Computed values

With PBEsol, we obtain for a substitutional Pb impurity at the Sn site (site 3 of 4) in La$_{3}$Ru$_{2}$Sn$_{7}$ (space group P2/m) (substitution level 1/14) an electronic density of states near the Fermi level (within about 0.4 eV) of 0.635 states/eV per atom.
With HSE06+D3(BJ), we obtain for SnAsSe$_{3}$ (space group P6$_{3}$mc) an electronic density of states near the Fermi level (within about 0.2 eV) of 0.410 states/eV per atom.
With HSE06, we obtain for TlFeBr$_{3}$ (space group Pnma) an average volume per atom of 29.3 Å³ per atom.
With PBEsol+DMFT, we obtain for MnFe2Co3 (space group Cmmm) a computed VBM–CBM gap of 0.00 eV.
With PBEsol, we obtain for a neutral Yb-on-Ir antisite defect in cubic Laves phase YbIr$_{2}$ (iridium-rich, 24 atoms/cell) a ΔE$_{f}$ of 2.55 eV.
With PET-OMat-S (machine-learned potential), we obtain for a substitutional Rh impurity at the Ag site in delafossite AgInO$_{2}$ (space group R$\bar{3}$m) (substitution level 1/7) a substitutional energy of 1.77 eV.
Calculations on the (100) surface of CePd2Si2 (space group I4/mmm) (8.3 Å film) with PBEsol yield a spin polarization around the Fermi energy of 52.95 % and a largest local magnetic moment (spin contribution) of 0.879 Bohr magnetons.
Calculations on a (0001)-oriented Rh$_{2}$Pd surface (space group P$\bar{3}$m1) (19.8 Å thick) with r2SCAN+SOC yield a surface energy σ of 2.47 J m-2.